{"formula": "tetragonal intermetallic LaRhPtSn2", "sg": "P4/nmm, no. 129", "xc": "r²SCAN", "real part ε1 of the complex permittivity for 633 nm light": -0.57, "ε″(633 nm)": 20}
{"formula": "monoclinic intermetallic SrMg3Pt2", "sg": "C2/m, no. 12", "xc": "r²SCAN", "average volume of strontium atoms by Bader partitioning [Å^3]": 20.7, "average volume of magnesium atoms by Bader partitioning [Å^3]": 7.5, "average volume of platinum atoms by Bader partitioning [Å^3]": 45.0}